* BaIrAs2 (R-3m): optB88-vdW DOS within ~0.2 eV of EF 0.525 states/eV per atom, Fermi velocity averaged over the Fermi surface 4.472 10⁵ m/s
* CsInTe2 (I-4m2): DFT (r2SCAN) formation enthalpy -0.89 eV atom⁻¹
* ZrMoTe4 (Pmmn): r²SCAN+rVV10 lowest zone-centre optic mode frequency (negative when imaginary) 18.04 cm⁻¹
* KBC (P63/mmc): AFQMC E_coh per atom 4.592 eV atom⁻¹
* Ba4SiGeO8 (Pmn21): DFT (r2SCAN) volume per atom 16.5 A^3/atom
* V9TiRe2 (Cmmm): OFR2 (remark: doubtful: it includes the strain energy of another functional's geometry) mixing enthalpy with respect to P4/mmm V3Re and P4/mmm V3Ti -1.236 meV/atom
* L12 VRh3: PBEsol+DMFT theoretical E_gap 0.00 eV
* LiHgBr3 (C2/m), +1% equibiaxial strain in (001), other strain components zero: HSE06+D3(BJ) (remark: without LO-TO splitting) ω_max(Γ) 289 cm⁻¹
* RbScZnBr6 (P312): DFT (r2SCAN) static εr 8.2
* LaAgF4 (P4/mmm): WC (remark: without LO-TO splitting) ω_max(Γ) 374 cm⁻¹
* Sn3PtS6Se2 (P3m1): r²SCAN0+SOC theoretical direct band gap 2.888 eV
* BeZnS2 (Pmc21): LMBJ (remark: doubtful) me* 0.43 mₑ
* LaPdCuZn (R3m), (11-20)-plane biaxial strain: -2.4%: r²SCAN+D3(BJ)-ATM+SOC DOS within ~0.2 eV of EF 0.539 states/eV per atom, Fermi velocity averaged over the Fermi surface 5.198 10⁵ m/s, average in-plane stress (tensile positive) -3.303 GPa
* Nb4AlC2As (P-6m2): LDA (VWN) DOS within ~0.2 eV of EF 0.380 states/eV per atom
* ScNb2Zn (P4/mmm): optB88-vdW (remark: doubtful) Fermi velocity averaged over the Fermi surface 2.568 10⁵ m/s
* Y2Rh2Cu (Immm): hybrid DFT (HSE06) (remark: without LO-TO splitting) ω_max(Γ) 217 cm⁻¹